DFT results

When SnGeTe (space group P21/m) is calculated with rVV10, the lattice parameter along the a axis is 4.522 Å, the b-axis lattice constant is 4.369 Å, the c lattice constant is 10.35 Å, the ρ_calc is 5.311 g/cm^3, the mean nearest-neighbour (NN) spacing is 2.731 Å and the mean separation ⟨d⟩ between tin and its 4 closest neighbors is 2.780 Å.
When Rh4Co (space group R-3m) is calculated with BEEF-vdW, the net spin moment is 0.40 μB/atom.